Calculations on Sr2CaAu4Ga3 intermetallic (P-4m2, no. 115) with HSE12s yield a DOS within ~0.4 eV of E_F of 0.410 states/eV per atom.
With HSEsol, we obtain for a neutral vacancy on the Sn sublattice (site 2 of 2) in Pd9GaSn2 intermetallic (I4mm, no. 107) (simulation box of 24 atoms) a DOS within ~0.4 eV of E_F of 0.452 states/eV per atom.
With r²SCAN, we obtain for a substitutional Zn impurity at the As site in La2Pt3As (lanthanum platinum arsenide) (Fmmm, no. 69) (substituted fraction x = 1/6) a DOS within ~0.4 eV of E_F of 0.478 states/eV per atom.
With r2SCAN+rVV10, we obtain for a substitutional Cr impurity at the W site in Ti2WMoTe8 (titanium tungsten molybdenum telluride) (P-6m2, no. 187) (substituted fraction x = 1/4) a DOS within ~0.4 eV of E_F of 0.331 states/eV per atom, a spin polarization ratio near the Fermi energy of -6.88 %, a total spin moment per cell of 0.169 μB and a largest local magnetic moment (spin contribution) of 2.603 μB.
Calculations on a neutral Ba vacancy in NaBa2Ta3O9 (P-3m1) (30-atom cell) with HSEsol yield a DOS within ~0.4 eV of E_F of 0.154 states/eV per atom.
Calculations on a substitutional In impurity at the Ge site in CuAl2-type iron digermanide (substituted fraction x = 1/16) with r²SCAN yield a DOS within ~0.4 eV of E_F of 0.406 states/eV per atom, a spin polarization ratio near the Fermi energy of -8.66 % and a largest local magnetic moment (spin contribution) of 2.150 μB.
With GGA-PBEsol, we obtain for a substitutional Pt impurity at the Ir site in IrAl3 intermetallic (P6_3/mmc, no. 194) (25% Pt doping) a DOS within ~0.4 eV of E_F of 0.218 states/eV per atom.
With GGA-PBEsol, we obtain for Sr2Pt2SbAs3 (Amm2, no. 38) a DOS within ~0.4 eV of E_F of 0.334 states/eV per atom.
With r2SCAN+rVV10, we obtain for a substitutional As impurity at the Al site (12-fold site) in Fe5Al8 intermetallic (I-43m, no. 217) (substituted fraction x = 1/16) a DOS within ~0.4 eV of E_F of 0.363 states/eV per atom, a spin polarization ratio near the Fermi energy of -20.34 %, a total spin moment per cell of 18.01 μB and a largest local magnetic moment (spin contribution) of 2.357 μB.
With TASK, we obtain for a substitutional Te impurity at the Cu site (site 1 of 2) in Cu3AsS4 (I-42m, no. 121) (substituted fraction x = 1/12) a DOS within ~0.4 eV of E_F of 0.341 states/eV per atom.
Calculations on neutral interstitial N in VNi3Se4 (vanadium nickel selenide) (P-43m, no. 215) (simulation box of 32 atoms) with OFR2 yield a DOS within ~0.4 eV of E_F of 0.751 states/eV per atom.
With HSE, we obtain for Au substituting for Pd (site 1 of 2) in La8PtPd5 (I-4) (1 in 10) a DOS within ~0.4 eV of E_F of 0.797 states/eV per atom.
With r2SCAN+SOC, we obtain for a neutral vacancy on the Zr sublattice in Zr2Ta3Ir intermetallic (P6_3/mmc, no. 194) (simulation box of 36 atoms) (remark: doubtful: the average over energy may be far from the value at the Fermi level itself, and can even change the other way) a DOS within ~0.4 eV of E_F of 0.807 states/eV per atom.
Calculations on a neutral Au-on-Mg antisite in Mg2Au3Ag4 (C2/m) (36-atom cell) with GGA-PBEsol yield a DOS within ~0.4 eV of E_F of 0.273 states/eV per atom.
Calculations on W at a substitutional site in fcc nickel (12.5% W doping) with PBEsol+SOC yield a DOS within ~0.4 eV of E_F of 1.305 states/eV per atom, a total spin moment per cell of 0.195 μB, a largest local magnetic moment (spin contribution) of 0.097 μB and a largest magnitude of the atomic orbital moment μ_L of 0.013 μB.
Calculations on Cs2TaBr6 (cesium tantalum bromide) (Fm-3m, no. 225) with rev-vdW-DF2 yield a DOS within ~0.4 eV of E_F of 0.788 states/eV per atom.
With HSE, we obtain for a substitutional Mn impurity at the Pd site in FeSi-type PdAl (substituted fraction x = 1/32) a DOS within ~0.4 eV of E_F of 0.172 states/eV per atom, a spin polarization ratio near the Fermi energy of -2.93 %, a total spin moment per cell of 4.651 μB and a largest local magnetic moment (spin contribution) of 4.326 μB.
With HSE12s, we obtain for a neutral vacancy on the Cu sublattice (8-fold site) in MgCu5 intermetallic (P6/mmm, no. 191) (simulation box of 36 atoms) a DOS within ~0.4 eV of E_F of 0.267 states/eV per atom.
With GAM, we obtain for a substitutional Li impurity at the Mg site (4-fold site) in Mg6YAg4 intermetallic (P-6m2, no. 187) (substituted fraction x = 1/18) a DOS within ~0.4 eV of E_F of 0.435 states/eV per atom.
With r²SCAN, we obtain for a neutral Al antisite on the Au site (13-fold site) in SrMg2Au4Al intermetallic (R-3m, no. 166) (simulation box of 32 atoms) a DOS within ~0.4 eV of E_F of 0.341 states/eV per atom.
Calculations on a neutral vacancy on the H sublattice in ScHCl (R-3m, no. 166) (simulation box of 24 atoms) with optB88-vdW yield a DOS within ~0.4 eV of E_F of 0.146 states/eV per atom.
With r²SCAN, we obtain for Si7C4Ge3 (P1, no. 1) a DOS within ~0.4 eV of E_F of 0.085 states/eV per atom.
With HISS, we obtain for a substitutional B impurity at the C site in B1 thorium monocarbide (substituted fraction x = 1/16) a DOS within ~0.4 eV of E_F of 0.306 states/eV per atom.
Calculations on Zn substituting for Al (next to 12 Al) in AuAl7 (Fm-3m) (1 in 56) with AM05 (remark: doubtful) yield a DOS within ~0.4 eV of E_F of 0.383 states/eV per atom.
Calculations on In5CN4 (I4/m, no. 87) with GGA-PBEsol yield a DOS within ~0.4 eV of E_F of 0.389 states/eV per atom.
Calculations on a substitutional Ba impurity at the La site in CaLaPdCu intermetallic (Amm2, no. 38) (substituted fraction x = 1/6) with r²SCAN yield a DOS within ~0.4 eV of E_F of 0.632 states/eV per atom.
With r2SCAN+SOC, we obtain for a neutral Ti vacancy in TiTaNbIr (F-43m) (32-atom cell) a DOS within ~0.4 eV of E_F of 0.776 states/eV per atom.
Calculations on a neutral Nb antisite on the Ni site (site 1 of 2) in NbNi2 intermetallic (P6_3/mmc, no. 194) (simulation box of 36 atoms) with HSE yield a DOS within ~0.4 eV of E_F of 0.899 states/eV per atom.
Calculations on a neutral vacancy on the Ni sublattice in BaNiCu2 intermetallic (R3m, no. 160) (simulation box of 32 atoms) with GGA-PBEsol yield a DOS within ~0.4 eV of E_F of 0.581 states/eV per atom.
With vdW-DF3-opt1, we obtain for TiCrC2 (titanium chromium carbide) (P6_3/mmc, no. 194) a DOS within ~0.4 eV of E_F of 0.240 states/eV per atom.
Calculations on Mn2FePtNi6Pd2 (P1, no. 1) with GGA-PBEsol yield a DOS within ~0.4 eV of E_F of 0.862 states/eV per atom, a spin polarization ratio near the Fermi energy of -11.09 %, a largest local magnetic moment (spin contribution) of 3.425 μB and an E_mix (ref. Mn2FePtNi8 and Mn2FePtPd8, both Cm) of 32.00 meV/atom.
With HISS, we obtain for a neutral vacancy on the Si sublattice in Ti2PdSi2 (titanium palladium silicide) (P4/mbm, no. 127) (simulation box of 30 atoms) a DOS within ~0.4 eV of E_F of 0.397 states/eV per atom.